Computed values

compound	symmetry	functional	result
TlDyP2Se6	P21	r2SCAN+rVV10	ΔEf -0.76 eV/atom
Cu13La2Ba2	No. 166	r2SCAN	theoretical electronic band gap 0.00 eV
RbCa2Mo2O8(OH)·H2O	No. 8	G₀W₀@r2SCAN	theoretical difference between the direct and fundamental G0W0 band gaps without excitonic effects 0.09 eV
GaP2O2N3	No. 55	r2SCAN	atomic volume 10.1 Å3/atom